First-principles data

HSE06 run on K4Pt2SSe3 (No. 5) (remark: doubtful: it includes the strain energy of another functional's geometry) finished: mixing enthalpy with respect to Immm K2PtSe2 and Immm K2PtS2 = 4.507 meV per atom
HISS+SOC run on CdCl6KRbSn (No. 146) finished: calculated band gap E_g = 3.5 eV
r²SCAN run on NbNi2V (No. 74) finished: atomic volume = 13 Å3/atom
HSE12 run on SnGeO2 (P4mm) finished: calculated band gap E_g = 1.7 eV
HSE06 run on BrFTl2 (No. 166) finished: atomic volume = 29 Å3/atom
SevenNet-l3i5 (machine-learned potential) run on Cd2GeTe4 (I-4), on the lattice of Hg2GeTe4 finished: lowest optical-branch frequency at the BZ center (negative for an imaginary mode) = 43.69 cm^-1
HSE06 run on CuIn3Pd2 (No. 123) finished: ΔE_f = -0.5 eV per atom
CAM-B3LYP run on 3R-AlCuO2, uniaxial strain ε = -2% along [0001] finished: calculated lowest direct band-gap energy E_dir = 7.192 eV